{"compound": "Cu", "space_group": "Fm-3m", "system": "Ti randomly substituted for Cu, defect-to-lattice-site ratio 2.9:100, frozen ions, orientationally averaged", "method": "r²SCAN + Kubo-Greenwood on PBEsol geometries", "electrical resistivity in the T → 0 limit [uOhm cm]": 27.8, "residual resistivity per unit defect concentration [μΩ cm per % of sites]": 9.6}
{"compound": "Al2Cu", "space_group": "I4/mcm", "system": "Re randomly substituted for Cu, mean over directions with stationary atoms, defect-to-lattice-site ratio 2.9:100, or 9% of the copper positions", "method": "PBEsol + Kubo-Greenwood", "electrical resistivity in the T → 0 limit [uOhm cm]": 33.9, "residual resistivity per unit defect concentration [μΩ cm per % of sites]": 12}
{"compound": "NiSi", "space_group": "Pnma", "system": "Cu randomly substituted for Ni, mean over directions with stationary atoms, defect-to-lattice-site ratio 6.2:100, or 12% of the nickel positions", "method": "r²SCAN + Kubo-Greenwood on PBEsol geometries", "remark": "the extrapolation to zero broadening is over 20% unsure", "electrical resistivity in the T → 0 limit [uOhm cm]": 8.7, "residual resistivity per unit defect concentration [μΩ cm per % of sites]": 1.4}